Calculated properties

zirconium molybdenum silicide ZrMoSi₂ (R3̄m) by GGA-PBEsol → resistivity times mean free path, ρλ (mean over directions) 14.43 10⁻¹⁶ Ω m², resistivity times mean free path, ρλ (in the basal plane) 11.13 10⁻¹⁶ Ω m², resistivity times mean free path, ρλ (along c) 35.30 10⁻¹⁶ Ω m², Poisson's ratio (Hill average) 0.369, longitudinal speed of sound in a polycrystal 5.910 km/s, transverse speed of sound in a polycrystal 2.697 km/s
NbRu2Al (P4/mmm) by GGA-PBEsol → resistivity times mean free path, ρλ (mean over directions) 19.94 10⁻¹⁶ Ω m², resistivity times mean free path, ρλ (in the basal plane) 15.98 10⁻¹⁶ Ω m², resistivity times mean free path, ρλ (along c) 39.61 10⁻¹⁶ Ω m², Poisson's ratio (Hill average) 0.291, longitudinal speed of sound in a polycrystal 6.502 km/s, transverse speed of sound in a polycrystal 3.531 km/s
NbRu2Ir (P4/mmm) by GGA-PBEsol → resistivity times mean free path, ρλ (mean over directions) 5.623 10⁻¹⁶ Ω m², resistivity times mean free path, ρλ (in the basal plane) 5.738 10⁻¹⁶ Ω m², resistivity times mean free path, ρλ (along c) 5.406 10⁻¹⁶ Ω m², Poisson's ratio (Hill average) 0.274, longitudinal speed of sound in a polycrystal 6.173 km/s, transverse speed of sound in a polycrystal 3.444 km/s
HfTiN2 (P-6m2) by GGA-PBEsol → resistivity times mean free path, ρλ (mean over directions) 14.48 10⁻¹⁶ Ω m², resistivity times mean free path, ρλ (in the basal plane) 23.11 10⁻¹⁶ Ω m², resistivity times mean free path, ρλ (along c) 8.286 10⁻¹⁶ Ω m², Poisson's ratio (Hill average) 0.259, longitudinal speed of sound in a polycrystal 6.972 km/s, transverse speed of sound in a polycrystal 3.978 km/s
RhCuAl2 (P4/mmm) by GGA-PBEsol → resistivity times mean free path, ρλ (mean over directions) 11.51 10⁻¹⁶ Ω m², resistivity times mean free path, ρλ (in the basal plane) 15.37 10⁻¹⁶ Ω m², resistivity times mean free path, ρλ (along c) 7.655 10⁻¹⁶ Ω m², Poisson's ratio (Hill average) 0.309, longitudinal speed of sound in a polycrystal 6.132 km/s, transverse speed of sound in a polycrystal 3.220 km/s
titanium vanadium carbide TiVC₂ (P4/mmm) by r2SCAN meta-GGA → resistivity times mean free path, ρλ (mean over directions) 9.248 10⁻¹⁶ Ω m², resistivity times mean free path, ρλ (in the basal plane) 10.14 10⁻¹⁶ Ω m², resistivity times mean free path, ρλ (along c) 7.864 10⁻¹⁶ Ω m², Poisson's ratio (Hill average) 0.200, longitudinal speed of sound in a polycrystal 10.39 km/s, transverse speed of sound in a polycrystal 6.364 km/s
AuAlGa (R-3m), 2 + 2 superlattice by GGA-PBEsol → resistivity times mean free path, ρλ (mean over directions) 10.05 10⁻¹⁶ Ω m², resistivity times mean free path, ρλ (in the basal plane) 9.997 10⁻¹⁶ Ω m², resistivity times mean free path, ρλ (along c) 10.17 10⁻¹⁶ Ω m², Poisson's ratio (Hill average) 0.369, longitudinal speed of sound in a polycrystal 4.025 km/s, transverse speed of sound in a polycrystal 1.832 km/s
IrCu (P-6m2) by GGA-PBEsol → resistivity times mean free path, ρλ (mean over directions) 6.391 10⁻¹⁶ Ω m², resistivity times mean free path, ρλ (in the basal plane) 5.924 10⁻¹⁶ Ω m², resistivity times mean free path, ρλ (along c) 7.590 10⁻¹⁶ Ω m², Poisson's ratio (Hill average) 0.339, longitudinal speed of sound in a polycrystal 4.921 km/s, transverse speed of sound in a polycrystal 2.429 km/s